Simulation summary

Compound  Case  Theory  Remark  Result
the aqueous cleavage of the Si-O bond of SiF3-OSiH3 (a cluster model of SiO2) by HO2⁻ (keeping its O-O bond)  3 further explicit waters, etchant at 1 mol/L, associative path  DLPNO-CCSD(T)/CBS//B3LYP-D4 plus ωB97M-V/SMD solvation  this method missed its lab check; no saddle was found, so a constrained structure stands in for it; in ωB97M-V/SMD it lies below a neighboring minimum, so is no barrier from that side  activation free energy from the separated reactants to the first transition state (Si–O bond formation) at 25 °C 18.9 kJ/mol
the aqueous cleavage of the Si-O bond of Si(OSiH3)3-OSiH3 (a cluster model of SiO2) by H3PO4  3 further explicit waters, etchant at 1 mol/L, associative path  PBE0-D3(BJ)/SMD//B3LYP-D4  this method missed its lab check; in ωB97M-V/SMD it lies below a neighboring minimum, so is no barrier from that side  activation free energy from the separated reactants to the first transition state (Si–O bond formation) at 25 °C 64.8 kJ/mol; ΔG(separated reactants → Si-O cleavage TS3) at 25 °C 77.6 kJ/mol
aqueous Si–O bond cleavage by H2O, assisted by H2SO4, in the low-k organosilicate model cluster Si(OSiH3)2(CH3)-OSiH3  with 3 extra water molecules treated explicitly, 1 mol L⁻¹ preassembled etchant, via an associative pathway  ωB97M-V/C-PCM//B3LYP-D4  this method missed its lab check; in ωB97M-V/SMD it lies below a neighboring minimum, so is no barrier from that side  ΔG(separated reactants → TS1) for Si-O formation with 2 H transfers at 25 °C 83.4 kJ/mol
Si–O bond cleavage in Si(OSiH3)F2-OSiH3 (SiO2 cluster model) by acetic acid in aqueous solution  plus 3 explicit H2O, etchant conc. 1 M, proceeding associatively  LC-ωPBE-D3(BJ)/SMD//B3LYP-D4  this method missed its lab check; in ωB97M-V/SMD it lies below a neighboring minimum, so is no barrier from that side  activation free energy from the separated reactants to the first transition state (Si–O bond formation) at 25 °C 42.5 kJ/mol
aqueous-phase Si–O bond scission by H2O in the Si(OH)3–OB(OH)2 cluster model of borosilicate glass  associative route in pure H₂O, 3 explicit waters in addition to the reactants  ωB97M-V/SMD//B3LYP-D4  this method missed its lab check; in ωB97M-V/SMD it lies below a neighboring minimum, so is no barrier from that side  activation free energy from the separated reactants to the first transition state (Si–O bond formation) at 25 °C 46.2 kJ/mol; relative Gibbs energy of TS3 (Si-O scission and H transfer, 25 °C, separated reactants = 0) 72.7 kJ/mol
the aqueous cleavage of the Ge-Ge bond of Ge(GeH3)2F-GeH3 (a cluster model of germanium) by HF2⁻  3 further explicit waters, etchant at 1 mol/L, associative path  ωB97M-V/SMD//B3LYP-D4  this method missed its lab check; no saddle was found, so a constrained structure stands in for it  activation free energy from the separated reactants to the first transition state (Ge–F bond formation) at 25 °C 46.4 kJ/mol
Ge-Ge bond-breaking step in germanium etching by aqueous F⁻ (cluster model Ge(OH)3-GeH3)  plus 3 explicit H2O, etchant conc. 1 M, proceeding associatively  r2SCAN-D4/SMD//B3LYP-D4  this method missed its lab check; in ωB97M-V/SMD it lies below a neighboring minimum, so is no barrier from that side  activation free energy from the separated reactants to the first transition state (Ge–F bond formation) at 25 °C 28.0 kJ/mol
F⁻-induced Ge–Si bond scission in the SiGe model cluster GeH3-SiH3 in water  explicit solvation by 3 extra waters, 1 molar etchant, direct channel, not via an adduct  LC-ωPBE-D3(BJ)/SMD//B3LYP-D4  this method missed its lab check; no saddle was found, so a constrained structure stands in for it; in ωB97M-V/SMD it lies below a neighboring minimum, so is no barrier from that side  G(TS1) − G(separated reactants) for Ge-F formation and Ge-Si cleavage at 25 °C 171.8 kJ/mol; free energy of the second transition state (formation of the Ge–O bond) relative to the isolated reactants at 25 °C 176.8 kJ/mol